Compound & Space group & Theory & Remark & Result \\
\hline
NbN(10-12) (P-6m2) on Ba$_3$In$_2$O$_6$(001) (I4/mmm), fit 2 & - & r2SCAN+rVV10 & this method failed a lab check: work of separation & work of separation (WoS) 2.02 J m-2 \\
Al$_5$Co$_4$Si & C2/m & r2SCAN & - & density ρ 5.11 g/cm³; E$_{hull}$ (compound itself excluded from the hull) 99 meV/atom; cohesive energy E$_c$ 4.53 eV atom⁻¹; Fermi-level density of states 0.54 per eV per atom \\
TiNb$_3$O$_6$(10-11) (R-3) on Si(110) (Fd-3m) & - & r2SCAN+rVV10 & - & work of separation (WoS) 1.98 J m-2; minimum interfacial distance 1.70 Å; interfacial dipole -1.41 eV \\
AlSb(110) (F-43m)/Sr$_2$NBr(10-14) (R-3m) & - & r2SCAN+rVV10 with HSE06 band edges & - & ΔE$_v$ (film relative to the substrate) 0.460 eV; ΔE$_c$ (film relative to the substrate) -0.865 eV \\
Cmcm InI(010) on Fd-3m Ge(111) & - & r2SCAN+rVV10 with HSE06 band edges & - & ΔE$_v$ (film relative to the substrate) -0.935 eV; ΔE$_c$ (film relative to the substrate) -0.190 eV \\
SnHf$_3$O$_8$ & P1 & r2SCAN & - & density ρ 9.29 g/cm³; E$_{hull}$ (compound itself excluded from the hull) 34 meV/atom; cohesive energy E$_c$ 7.04 eV atom⁻¹ \\
Pnma Ca3SiO(001) on Fd-3m Si(110), fit 2 & - & r2SCAN+rVV10 & - & work of separation (WoS) 1.83 J m-2; minimum interfacial distance 2.23 Å; interfacial dipole -2.72 eV \\
R-3m BaTiF6(01-12) on Pm-3m BaSnO3(110) & - & r2SCAN+rVV10 with HSE06 band edges & - & ΔE$_v$ (film relative to the substrate) -3.51 eV; ΔE$_c$ (film relative to the substrate) 0.548 eV \\